Computed values

## Ruddlesden–Popper Cs2SnI2Cl2, interstitial H (H_i)
the study of a defect (r²SCAN+rVV10, against HSE06's band edges) results
mid-gap defect formation energy in the most favourable chemical-potential limit: 1.87 eV
formation energy of interstitial H⁺ with the Fermi level at the valence band maximum: 1.24 eV

## triclinic Bi5AlTiSi5O21 (P1, No. 1)
B3LYP results
heat of formation: -2.4 eV per atom